We ran LAK on the (001) surface of ZnSn2O5 in Cmcm (5.2 Å film) and found that its electron affinity (EA) is 6.01 eV.
When the (100) facet of zirconium titanate in I-4m2, tetragonal (t<sub>film</sub> = 7.8 Å) is calculated with PBE, the electron affinity (EA) is 3.87 eV.
We ran PBE on the (11-20) facet of ScTaPd<sub>2</sub>Sn<sub>2</sub> in R3m, rhombohedral (t<sub>film</sub> = 4.5 Å) and found that its electron affinity (EA) is 3.92 eV.
We ran HSE06@PBE on a 2D sheet of Hf<sub>2</sub>SSe<sub>3</sub> in P-3m1, trigonal (2L) and found that its electron affinity (EA) is 4.71 eV.
We ran HSE06@PBE on the (100) facet of Te<sub>8</sub>S in C2, monoclinic (t<sub>film</sub> = 3.7 Å) and found that its electron affinity (EA) is 3.67 eV.
We ran PBEsol on the (001) surface of LiGaO2 in I41/amd (8.5 Å film) and found that its electron affinity (EA) is 4.12 eV.
We ran LDA on the (10-10) surface of ZnTe in P63mc (7.4 Å film) and found that its electron affinity (EA) is 3.88 eV. Experiment gives ZnTe (zincblende, F-43m) an electron affinity of 3.53 eV (300 K).
We ran HSE06@PBE on the (001) facet of indium oxide in C2/c, monoclinic (t<sub>film</sub> = 5.3 Å) and found that its electron affinity (EA) is 5.04 eV. In experiments on In2O3 (Ia-3), the electron affinity is 4.5 eV.
When the (100) facet of rutile titanium dioxide in P4<sub>2</sub>/mnm, tetragonal (t<sub>film</sub> = 13.9 Å) is calculated with PBE, the electron affinity (EA) is 5.39 eV. As measured, TiO2 (rutile, P42/mnm) has an electron affinity of 3.9 eV (approximate).
When the (100) facet of rutile tin dioxide in P4<sub>2</sub>/mnm, tetragonal (t<sub>film</sub> = 9.7 Å) is calculated with PBE, the electron affinity (EA) is 6.57 eV. When SnO2 (P42/mnm) is measured, the electron affinity is 4.8 eV.
When the (110) facet of cadmium oxide in F-43m, cubic (t<sub>film</sub> = 9.0 Å) is calculated with HSE06, the electron affinity (EA) is 4.94 eV.
When a 2D sheet of InGaSe<sub>2</sub> in Pmn2<sub>1</sub>, orthorhombic (1-layer-thick film) is calculated with r2SCAN+D4, the electron affinity (EA) is 4.08 eV.